Calculated properties

TaNbIn (I4mm)
functional: PET-OMAD-S (machine-learned potential)
C44: 79.43 GPa
Poisson's ratio (Voigt–Reuss–Hill average): 0.340
longitudinal wave speed c<sub>L</sub> in a polycrystal: 4.277 km s⁻¹
polycrystalline shear wave velocity: 2.107 km s⁻¹
θ<sub>D</sub> from the mean sound velocity: 264.8 K

Ti<sub>2</sub>PdN (R-3m), Ti<sub>Pd</sub><sup>×</sup> defect, 28-atom cell
functional: MS-PBEl
remark: doubtful: the average over energy may be far from the value at the Fermi level itself, and can even change the other way
DOS within ~0.4 eV of E<sub>F</sub>: 0.646 states/eV per atom

Hf<sub>2</sub>Mo<sub>2</sub>C<sub>3</sub> (C2/m), (110) surface plane, 9.0 Å film
functional: DFT-PBEsol
work function φ: 3.01 eV

YHf<sub>2</sub>N<sub>3</sub> (P-3m1)
functional: DFT-HSE06
calculated band gap: 0.00 eV

La3AgO6 (P2/m)
functional: r2SCAN+D3(BJ)-ATM
remark: doubtful: it includes the strain energy of another functional's geometry
E<sub>form</sub>: -2.90 eV per atom

GaAl3AsP2Bi (Cm)
functional: DFT-HSE06
calculated density: 4.369 g cm⁻³
mean nearest-neighbour distance: 2.451 Å
a-axis length: 8.101 Å
length of lattice vector b: 8.110 Å
lattice constant c: 5.745 Å
∠(a, c) of the conventional cell: 90.11 deg

Cs<sub>2</sub>PuO<sub>2</sub>Cl<sub>4</sub> (C2/m), (001) surface plane, 5.9 Å film
functional: HSEsol
magnetic moment: 0.22 μB/atom

Au<sub>7</sub>CuIn<sub>2</sub>Sb<sub>2</sub> (Fmmm)
functional: DFT-PBEsol
a-axis length: 5.531 Å
length of lattice vector b: 5.596 Å
lattice constant c: 33.22 Å

Y<sub>6</sub>C<sub>2</sub>N (C2/m)
functional: DFT (LDA)
remark: doubtful: it includes the strain energy of another functional's geometry
E<sub>form</sub>: -0.73 eV per atom

MgPtSn (P-62m), (10-10) surface plane, 10.7 Å film
functional: DFT-HSE06
calculated band gap: 0.00 eV

Ta<sub>2</sub>Ru<sub>5</sub>As (Pbam), (100) surface plane, 8.1 Å film
functional: PET-MAD-S 1.6 (machine-learned potential)
surface energy γ: 2.73 J m⁻²

TiS<sub>2</sub> (P-3m1), Mg<sub>Ti</sub> defect, 1 in 9
functional: GFN1-xTB (tight binding)
remark: doubtful: it relaxed to a cell whose proportions differ from the given one's by over 8%
DOS within ~0.4 eV of E<sub>F</sub>: 0.533 states/eV per atom